First-principles data

formula & space group & case & functional & crystal density [g/cc] & volume dilatation referred to a perfect lattice of as many sites (uncertain by no less than 0.5 percentage points) [%] \\
\hline
RuAl & Pm$\bar{3}$m & randomly distributed substitutional Pt on Ru sites, Ru-site fraction 6%, overall site fraction 2.8/100 & GGA-PBEsol & 8.37 & 0.3 \\